{"formula": "Zn on Si's site near the interface of amorphous SiO2 on amorphous InGaZnO4", "case": "1.1 Å into the amorphous SiO2 from interface 1, at a site bonded to 4 O", "xc": "HSE06", "remark": "one site in one model; a metastable level; includes a wider rearrangement of the stack; not converged with the cell's size; this method missed its lab check; includes rebonding", "vertical charge transition level above the VBM of amorphous InGaZnO₄ (charge -1 → -2) [eV]": 2.85, "relaxation energy after the vertical transition from charge -1 to -2 [eV]": 1.61, "configuration-coordinate difference ΔQ between the -1 and -2 charge states [amu^½ Å]": 6.6}